Simulation summary

With r2SCAN+rVV10, we obtain for GeOSn (P6₃mc) a ΔHf of -0.6 eV per atom.